Simulation summary

At the r²SCAN level, TaNb$_6$Al intermetallic (Pmm2) shows a superconducting gap variation over the Fermi surface (r2SCAN) of 40 %, a ξ$_0$ (clean limit, r2SCAN) of 57 nm, an intrinsic London penetration depth calculated with r²SCAN of 80 nm, a r2SCAN product λ⟨ω²⟩ of EPC constant and mean square phonon frequency of 212 meV², a logarithmic average phonon frequency ω$_{log}$ in r2SCAN of 15.6 meV and a defect-free depairing current density j$_{dp}$ of 27 MA/cm².
According to r²SCAN, AlB2-type B$_2$Mg (P6/mmm) has a superconducting gap variation over the Fermi surface (r2SCAN) of 181 %, a ξ$_0$ (clean limit, r2SCAN) of 49 nm, an intrinsic London penetration depth calculated with r²SCAN of 36 nm, a r2SCAN product λ⟨ω²⟩ of EPC constant and mean square phonon frequency of 2929 meV² and a logarithmic average phonon frequency ω$_{log}$ in r2SCAN of 61.4 meV.
According to r²SCAN, N$_2$OZr$_6$ (Pnnm) has a superconducting gap variation over the Fermi surface (r2SCAN) of 48 %, a ξ$_{clean}$ of 40 nm, an intrinsic London penetration depth calculated with r²SCAN of 112 nm, a r2SCAN product λ⟨ω²⟩ of EPC constant and mean square phonon frequency of 539 meV² and a logarithmic average phonon frequency ω$_{log}$ in r2SCAN of 23.2 meV.
At the r²SCAN level, ordered Cu$_2$Se$_{2.5}$S$_{0.5}$ (Pmmn) shows a superconducting gap variation over the Fermi surface (r2SCAN) of 34 %, a ξ$_0$ (clean limit, r2SCAN) of 88 nm, an intrinsic London penetration depth calculated with r²SCAN of 84 nm, a λ × mean-squared phonon energy of 136 meV² and a logarithmic average phonon frequency ω$_{log}$ in r2SCAN of 10.0 meV.
According to r²SCAN, Ho2Cu2In (P4/mbm) has a superconducting gap variation over the Fermi surface (r2SCAN) of 35 %, a ξ$_0$ (clean limit, r2SCAN) of 238 nm, an intrinsic London penetration depth calculated with r²SCAN of 64 nm, a r2SCAN product λ⟨ω²⟩ of EPC constant and mean square phonon frequency of 84 meV² and a logarithmic average phonon frequency ω$_{log}$ in r2SCAN of 10.2 meV.
At the r²SCAN level, titanium niobium carbide (TiNb$_2$C$_3$) (I4/mmm) shows a superconducting gap variation over the Fermi surface (r2SCAN) of 59 %, a ξ$_0$ (clean limit, r2SCAN) of 74 nm, an intrinsic London penetration depth calculated with r²SCAN of 40 nm, a r2SCAN product λ⟨ω²⟩ of EPC constant and mean square phonon frequency of 1310 meV², a logarithmic average phonon frequency ω$_{log}$ in r2SCAN of 32.1 meV and a thermodynamic critical magnetic field at 0 K of 86 mT.
At the r²SCAN level, hafnium zirconium nitride (HfZr$_5$N$_5$) (C2/m) shows a superconducting gap variation over the Fermi surface (r2SCAN) of 63 %, a ξ$_0$ (clean limit, r2SCAN) of 84 nm, an intrinsic London penetration depth calculated with r²SCAN of 59 nm, a r2SCAN product λ⟨ω²⟩ of EPC constant and mean square phonon frequency of 859 meV², a logarithmic average phonon frequency ω$_{log}$ in r2SCAN of 27.3 meV and a defect-free depairing current density j$_{dp}$ of 34 MA/cm².